Calculated properties

binding of Cl⁻ to [VCl(H$_2$O)$_5$]²⁺ in aqueous solution to form [VCl$_2$(H$_2$O)$_4$]⁺ and H$_2$O by LC-ωPBE-D3(BJ)/SMD//B3LYP-D4 with no outer waters (remark: the same calculation in ωB97M-V/SMD missed its lab check; the method's mean absolute error on like measurements is 8.8 log units) => log10 of the stability constant at 25 °C 8.4
aqueous-phase ligand substitution [GaCl$_2$(H$_2$O)$_4$]⁺ + Cl⁻ → [GaCl$_3$(H$_2$O)] + 3 H$_2$O by PBE0-D3(BJ)/SMD//B3LYP-D4 with 12 explicit outer waters (remark: the same calculation in ωB97M-V/SMD missed its lab check; the method's mean absolute error on like measurements is 2.2 log units) => log10 of the stability constant at 25 °C 2.3
ligand substitution [Ni(H$_2$O)$_6$]²⁺ + C$_2$H$_2$N$_3$⁻ ⇄ [Ni(C$_2$H$_2$N$_3$)(H$_2$O)$_5$]⁺ + H$_2$O in aqueous medium, ligand, in any protonation state: 1,2,3-triazole by LC-ωPBE-D3(BJ)/SMD//B3LYP-D4 with no outer waters (remark: the same calculation in ωB97M-V/SMD missed its lab check; the method's mean absolute error on like measurements is 8.8 log units) => log10 of the stability constant at 25 °C 12.3
aqueous equilibrium [Fe(CN)5(H2O)]²⁻ + CN⁻ ⇌ [Fe(CN)6]³⁻ + H2O, ligand, in any protonation state: cyanide by ωB97M-V/SMD//B3LYP-D4 with no outer waters (remark: this method missed its lab check; the method's mean absolute error on like measurements is 8.1 log units; a species' energy may be somewhat high, as it was relaxed in another filling of its open shell) => log10 of the stability constant at 25 °C 11.7, Δ$_r$G⦵(25 °C) -66.9 kJ mol⁻¹
aqueous complexation of [In(H$_2$O)$_6$]³⁺ with the dianion C$_4$H$_4$O$_5$²⁻ yielding [In(C$_4$H$_4$O$_5$)(H$_2$O)$_3$]⁺ plus 3 H$_2$O, ligand, in any protonation state: L-malate by PBE0-D3(BJ)/SMD//B3LYP-D4 with no outer waters (remark: the same calculation in ωB97M-V/SMD missed its lab check; the method's mean absolute error on like measurements is 8.8 log units) => log10 of the stability constant at 25 °C 19.6
the aqueous equilibrium [Au(CH4N2S)(H2O)]⁺ + CH4N2S ⇌ [Au(CH4N2S)2]⁺ + H2O, ligand, in any protonation state: thiourea by PBE0-D3(BJ)/SMD//B3LYP-D4 with no outer waters (remark: the same calculation in ωB97M-V/SMD missed its lab check; the method's mean absolute error on like measurements is 8.8 log units) => log10 of the stability constant at 25 °C 14.8
complex-formation step [Co(H$_2$O$_2$)(O$_2$)(H$_2$O)$_4$]⁺ + HO$_2$⁻ → [Co(HO$_2$)(H$_2$O$_2$)(O$_2$)(H$_2$O)$_3$] + H$_2$O in aqueous medium, ligand, in any protonation state: peroxide by ωB97M-V/SMD//B3LYP-D4 with no outer waters (remark: this method missed its lab check; the method's mean absolute error on like measurements is 8.1 log units; a ligand is largely a radical, so the oxidation state is only formal) => log10 of the stability constant at 25 °C 10.5, Δ$_r$G⦵(25 °C) -59.8 kJ mol⁻¹
ligand-exchange equilibrium [Sc(H$_2$O)$_7$]³⁺ + C$_2$H$_4$NO$_2$⁻ ⇄ [Sc(C$_2$H$_5$NO$_2$)(OH)(H$_2$O)$_4$]²⁺ + 2 H$_2$O in aqueous medium, ligand, in any protonation state: glycinate by r²SCAN-D4/SMD//B3LYP-D4 with no outer waters (remark: the same calculation in ωB97M-V/SMD missed its lab check; the method's mean absolute error on like measurements is 8.8 log units) => log10 of the stability constant at 25 °C 19.2
complex-formation step [Sc(HO$_2$)$_2$(H$_2$O)$_4$]⁺ + HO$_2$⁻ → [Sc(HO$_2$)$_3$(H$_2$O)$_3$] + H$_2$O in aqueous medium, ligand, in any protonation state: peroxide by PBE0-D3(BJ)/SMD//B3LYP-D4 with no outer waters (remark: the same calculation in ωB97M-V/SMD missed its lab check; the method's mean absolute error on like measurements is 8.8 log units) => log10 of the stability constant at 25 °C 10.6
displacement of 3 H$_2$O from [Zn(H$_2$O)$_6$]²⁺(aq) by C$_4$H$_5$NO$_4$²⁻(aq) to form [Zn(C$_4$H$_5$NO$_4$)(H$_2$O)$_3$](aq), ligand, in any protonation state: iminodiacetate by r²SCAN-D4/SMD//B3LYP-D4 with no outer waters (remark: the same calculation in ωB97M-V/SMD missed its lab check; the method's mean absolute error on like measurements is 8.8 log units) => log10 of the stability constant at 25 °C 19.4
conversion of [Cu(C$_2$H$_7$NO)(H$_2$O)$_2$]⁺ plus C$_2$H$_7$NO to [Cu(C$_2$H$_7$NO)$_2$]⁺ plus 2 H$_2$O in aqueous medium, ligand, in any protonation state: ethanolamine by ωB97M-V/C-PCM//B3LYP-D4 with no outer waters (remark: the same calculation in ωB97M-V/SMD missed its lab check) => log10 of the stability constant at 25 °C 8.8
complexation reaction [PtCl2(H2O)2] + Cl⁻ ⇌ [PtCl3(H2O)]⁻ + H2O in aqueous solution by LC-ωPBE-D3(BJ)/SMD//B3LYP-D4 with no outer waters (remark: the same calculation in ωB97M-V/SMD missed its lab check; the method's mean absolute error on like measurements is 8.8 log units) => log10 of the stability constant at 25 °C 11.4
the aqueous equilibrium [Ga(H2O)6]³⁺ + C4H4O6²⁻ ⇌ [Ga(C4H4O6)(H2O)4]⁺ + 2 H2O, ligand, in any protonation state: L-tartrate by LC-ωPBE-D3(BJ)/SMD//B3LYP-D4 with no outer waters (remark: the same calculation in ωB97M-V/SMD missed its lab check; the method's mean absolute error on like measurements is 8.8 log units) => log10 of the stability constant at 25 °C 20.3
the aqueous equilibrium [VO(H2O)5]²⁺ + F⁻ ⇌ [VOF(H2O)4]⁺ + H2O by ωB97M-V/SMD//B3LYP-D4 with no outer waters (remark: this method missed its lab check; the method's mean absolute error on like measurements is 8.1 log units) => log10 of the stability constant at 25 °C 22.0, Δ$_r$G⦵(25 °C) -125.8 kJ mol⁻¹
reaction [Cu(NH$_3$)$_3$(H$_2$O)]⁺ + NH$_3$ ⇌ [Cu(NH$_3$)$_4$]⁺ + H$_2$O in aqueous solution by PBE0-D3(BJ)/SMD//B3LYP-D4 with 12 explicit outer waters (remark: the same calculation in ωB97M-V/SMD missed its lab check; the method's mean absolute error on like measurements is 2.2 log units) => log10 of the stability constant at 25 °C 0.2
[V(H$_2$O)$_6$]³⁺ + NH$_3$ ⇌ [V(NH$_3$)(H$_2$O)$_5$]³⁺ + H$_2$O in water by ωB97M-V/SMD//B3LYP-D4 with no outer waters (remark: this method missed its lab check; the method's mean absolute error on like measurements is 8.1 log units) => log10 of the stability constant at 25 °C 5.9, Δ$_r$G⦵(25 °C) -33.4 kJ mol⁻¹
the aqueous equilibrium [Au(H2O)4]³⁺ + CH2N5⁻ ⇌ [Au(CH3N5)(OH)(H2O)2]²⁺ + H2O, ligand, in any protonation state: 5-aminotetrazolate by r²SCAN-D4/SMD//B3LYP-D4 with 12 explicit outer waters (remark: the same calculation in ωB97M-V/SMD missed its lab check; the method's mean absolute error on like measurements is 1.9 log units) => log10 of the stability constant at 25 °C 16.1
the aqueous equilibrium [Fe(H2O)6]³⁺ + C2H2N3⁻ ⇌ [Fe(C2H3N3)(OH)(H2O)4]²⁺ + H2O, ligand, in any protonation state: 1,2,3-triazole by r²SCAN-D4/SMD//B3LYP-D4 with 12 explicit outer waters (remark: the same calculation in ωB97M-V/SMD missed its lab check; the method's mean absolute error on like measurements is 1.9 log units) => log10 of the stability constant at 25 °C 6.9
[Ga(NH$_3$)$_4$(H$_2$O)$_2$]³⁺ + NH$_3$ ⇌ [Ga(NH$_3$)$_5$(H$_2$O)]³⁺ + H$_2$O in water by ωB97M-V/SMD//B3LYP-D4 with no outer waters (remark: this method missed its lab check; the method's mean absolute error on like measurements is 8.1 log units) => log10 of the stability constant at 25 °C 5.1, Δ$_r$G⦵(25 °C) -29.2 kJ mol⁻¹
the aqueous equilibrium [Zn(H2O)6]²⁺ + C3H3N2⁻ ⇌ [Zn(C3H4N2)(OH)(H2O)3]⁺ + 2 H2O, ligand, in any protonation state: pyrazole by r²SCAN-D4/SMD//B3LYP-D4 with 12 explicit outer waters (remark: the same calculation in ωB97M-V/SMD missed its lab check; the method's mean absolute error on like measurements is 1.9 log units) => log10 of the stability constant at 25 °C 8.8
aqueous equilibrium [Ni(H2O)6]²⁺ + C2H4O7P2⁴⁻ ⇌ [Ni(C2H4O7P2)(H2O)4]²⁻ + 2 H2O, ligand, in any protonation state: 1-hydroxyethane-1,1-diphosphonate by LC-ωPBE-D3(BJ)/SMD//B3LYP-D4 with no outer waters (remark: the same calculation in ωB97M-V/SMD missed its lab check; the method's mean absolute error on like measurements is 8.8 log units) => log10 of the stability constant at 25 °C 30.8
ligand-exchange equilibrium [Al(H$_2$O)$_6$]³⁺ + H$_2$P$_2$O$_7$²⁻ ⇄ [Al(H$_2$P$_2$O$_7$)(H$_2$O)$_5$]⁺ + H$_2$O in aqueous medium, ligand, in any protonation state: pyrophosphate by r²SCAN-D4/SMD//B3LYP-D4 with 12 explicit outer waters (remark: the same calculation in ωB97M-V/SMD missed its lab check; the method's mean absolute error on like measurements is 1.9 log units) => log10 of the stability constant at 25 °C 3.0
binding of F⁻ to [Cu(H$_2$O)$_6$]²⁺ in aqueous solution to form [CuF(H$_2$O)$_5$]⁺ and H$_2$O by r²SCAN-D4/SMD//B3LYP-D4 with no outer waters (remark: the same calculation in ωB97M-V/SMD missed its lab check; the method's mean absolute error on like measurements is 8.8 log units) => log10 of the stability constant at 25 °C 17.6
equilibrium [BiCl$_3$(H$_2$O)$_3$](aq) + Cl⁻(aq) ⇌ [BiCl$_4$(H$_2$O)$_2$]⁻(aq) + H$_2$O by LC-ωPBE-D3(BJ)/SMD//B3LYP-D4 with no outer waters (remark: the same calculation in ωB97M-V/SMD missed its lab check; the method's mean absolute error on like measurements is 8.8 log units) => log10 of the stability constant at 25 °C 6.7